According to HSE06 hybrid DFT, NaNdW2O8 [I-4] has an average volume per atom of 13.6 Å^3/atom.